* chalcopyrite SnCdAs<sub>2</sub>, (110) biaxial strain, ε = -0.75%: DFT (PBEsol) strain along the (110) plane normal 0.603 %
* Ga<sub>7</sub>Pt<sub>2</sub>Sc (I4/mmm), (110) biaxial strain, ε = +2.4%: r2SCAN meta-GGA strain along the (110) plane normal -2.549 %
* Ag<sub>5</sub>ZrMg<sub>4</sub> (P4/mmm), (110) biaxial strain, ε = +1%: r2SCAN meta-GGA strain along the (110) plane normal -0.733 %
* In<sub>3</sub>Ru (P4<sub>2</sub>/mnm), (110) biaxial strain, ε = +1.5%: HSE06 hybrid DFT strain along the (110) plane normal -0.933 %
* CuAg<sub>7</sub> (P4/mmm), (110) biaxial strain, ε = -2%: r2SCAN meta-GGA strain along the (110) plane normal 2.563 %
* BiIn (P4/nmm), (110) biaxial strain, ε = +0.8%: r2SCAN meta-GGA strain along the (110) plane normal -0.692 %
* SnPtRhSc (I-4m2), (110) biaxial strain, ε = +1.5%: r2SCAN meta-GGA strain along the (110) plane normal -0.900 %
* Nb<sub>2</sub>TaSi<sub>2</sub> (P4/mbm), (110) biaxial strain, ε = +1.6%: r2SCAN meta-GGA strain along the (110) plane normal -1.035 %
* VTaSi<sub>2</sub>As<sub>2</sub> (P4mm), (110) biaxial strain, ε = +3.6%: r2SCAN meta-GGA strain along the (110) plane normal -1.171 %
* SnPt<sub>8</sub> (I4/mmm), (110) biaxial strain, ε = +0.8%: r2SCAN meta-GGA strain along the (110) plane normal -1.129 %
* CuRuW (I4mm), (110) biaxial strain, ε = +2%: r2SCAN meta-GGA strain along the (110) plane normal -1.198 %
* RbCsH<sub>2</sub> (P4/mmm), (110) biaxial strain, ε = -1.2%: DFT (PBEsol) strain along the (110) plane normal 0.616 %